Crystal  Space group  Case  Functional  Remark  Result
WZnAl2  I-4m2  at 5 GPa  DFT-r2SCAN  -  volumetric strain -2.884 %
Hf2SSe5Sn  Cm, #8  ε_[010] = +2%, uniaxial  r2SCAN+D3(BJ)  -  strain-induced change in total energy 3.235 meV per atom; uniaxial stress (tension positive) 2.009 GPa
CuTa  P-6m2, #187  in the TaAl lattice  r2SCAN+D3(BJ)-ATM  -  calculated bandgap 0.0 eV
Ga2SSe3Zn  Cm, #8  -  PET-OMat-S+D3(BJ) (machine-learned potential)  -  formation energy from the elements -0.7 eV atom⁻¹
HfSe6TiZr  P312, #149  -  BEEF-vdW  -  c33 14.08 GPa; c44 3.50 GPa; Poisson's ratio (Voigt–Reuss–Hill average) 0.222
NiRuSc2  Fm-3m, #225  -  DFT-HSE06  -  calculated bandgap 0.0 eV
SbTeSe  C2/m  -  DFT-HSE06  -  calculated bandgap 0.5 eV
BrN3Sr  P21/m, #11  -  PET-MAD-S 1.6+D3(BJ) (machine-learned potential)  -  cell volume per atom 18 Å^3/atom
PtRu  P4/mmm, #123  -  DFT (LDA)  -  cell volume per atom 14 Å^3/atom
CsSrI3  Cmcm  -  RS-DDH  -  calculated bandgap 6.0 eV
CuK4O2RbSe  P4/mmm, #123  -  DFT-PBEsol  without LO-TO splitting  maximum zone-center phonon frequency (no LO-TO splitting) 633 cm⁻¹
BeCdGeO2S2  C2, #5  -  DFT-HSE06  -  effective mass of electrons 0.27 m0
Br2I2La3O4Y  I4mm, #107  -  r2SCAN+D3(BJ)-ATM  -  effective mass of electrons 0.96 m0
HfP6Y4Zr  Cmmm, #65  -  DFT-PBEsol  doubtful: it relaxed to a cell whose proportions differ from the given one's by over 8%  near-Fermi-level density of states (DOS, window half-width ≈ 0.4 eV) 0.263 states/eV per atom; shear modulus (VRH average) 73.10 GPa; Young's modulus (Voigt–Reuss–Hill average) 179.4 GPa; maximum zone-centre vibrational frequency of the computational cell 338.0 cm⁻¹; ΔE_mix vs. I4/mmm Y2ZrP3 and I4/mmm Y2HfP3 -0.133 meV per atom; Poisson's ratio (Voigt–Reuss–Hill average) 0.227
RbWF6  R-3  -  DFT-PBEsol  doubtful: the cells may be in different spin or electronic states, so their differences needn't come from the stated change  minimum optical phonon frequency ω_min at the Γ point (imaginary modes negative) 40.52 cm⁻¹
AlInMgO4  R3m, #160  -  PET-MAD-S 1.6+D3(BJ) (machine-learned potential)  -  bulk modulus 175 GPa
fct CoPt  -  -  DFT-HSE06  doubtful: the cell isn't fully relaxed; without LO-TO splitting  maximum zone-center phonon frequency (no LO-TO splitting) 216 cm⁻¹
Mg2MnY2Zn  I4mm, #107  -  DFT-PBEsol  -  net spin moment 0.6 μ_B/atom
Mg4O4SSr  C2/m, #12  -  DFT-r2SCAN  -  average nearest-neighbor distance around S (CN = 6) 2.520 Å; average nearest-neighbor distance around O (CN = 6) 2.312 Å
CsNbRb2Se3Te  Cm, #8  ε_[010] = +1%, uniaxial  DFT (LDA)  -  cell volume per atom 35 Å^3/atom
Mg2SeTe  P4/mmm  -  rMS-RPBEl  -  cell volume per atom 24 Å^3/atom
Ti3Mo3Ge2Si  P-62m  +2% uniaxial strain along [0001], other dimensions held  DFT-r2SCAN  -  minimum optical phonon frequency ω_min at the Γ point (imaginary modes negative) 117.9 cm⁻¹
Ag2GaZr  I4/mmm, #139  -  PET-OMAD-S (machine-learned potential)  without LO-TO splitting  maximum zone-center phonon frequency (no LO-TO splitting) 193 cm⁻¹
ZrAl  P4/mmm  -  WC  -  basal-plane resistivity scaling figure of merit (ρ0λ) 8.389 10⁻¹⁶ Ω m²; c-axis resistivity–mean free path product 13.27 10⁻¹⁶ Ω m²